First-principles data

* In-Ga-Zn oxide (amorphous, 1:3:2 metal atomic ratio), O atom (of a hydroxyl; neighbours Ga at 1.91 Å (which has 4 O), Ga at 1.95 Å (4 O); H at 0.993 Å; 0.99 Å from the defect) at interstitial H (charge +1; as a hydroxyl; nearest metals Ga at 2.4 Å, Ga at 2.5 Å, Ga at 2.5 Å, Ga at 2.7 Å and In at 3.2 Å): r2SCAN ΔSCF (remark: a learned potential made the glass; without the cell's charged background, about 0.2 eV higher per unit of positive charge) ΔEB(O 1s) with respect to the pristine-film O average 1.41 eV
* monoclinic hafnium dioxide, Sn substituting for Hf neighboring a vacant O site, charge 0, on the O site with 3 Hf at 2.04 to 2.14 Å, atom: O with 3 Hf at 2.14 to 2.24 Å and 1 Sn at 2.38 Å, 2.4 Å from the defect: PBEsol ΔSCF on r2SCAN geometries (remark: such values missed their lab check) ΔEB(O 1s) relative to the same site in the perfect lattice -0.45 eV, O 1s core-level shift with respect to the site-averaged pristine bulk value -0.21 eV
* monoclinic HfO2(010) between W(110) electrodes, O atom (bonded to 2 W at 2.08 to 2.29 Å and 2 Hf at 2.08 to 2.32 Å; 1.7 Å into the monoclinic HfO2(010) from the electrode's outer plane) in a stack: PBEsol ΔSCF on r2SCAN geometries (remark: atoms' shifts narrowly missed their lab check; one small model of the interface; the shift's zero is unsure by a few tenths of an eV) oxygen 1s binding energy minus its average over the monoclinic HfO2(010) region 3 to 5.5 Å away from the metal -0.23 eV, initial-state contribution to the O 1s core-level shift relative to the mean line position 3 to 5.5 Å from the metal in monoclinic HfO2(010) 0.40 eV, O 1s binding-energy shift due to final-state screening, relative to the mean line in the monoclinic HfO2(010) at distances of 3 to 5.5 Å from the metal -0.63 eV
* monoclinic HfO2(010) sandwiched between TiN(001) electrodes with an excess of 3.7 O atoms/nm², O atom (bonded to 1 Ti at 1.98 Å and 2 Hf at 2.05 to 2.20 Å; 2.0 Å into the monoclinic HfO2(010) from the electrode's outer plane) in a stack: r2SCAN ΔSCF (remark: atoms' shifts narrowly missed their lab check; one small model of the interface; the shift's zero is unsure by a few tenths of an eV) oxygen 1s binding energy minus its average over the monoclinic HfO2(010) region 3 to 5.5 Å away from the metal -0.47 eV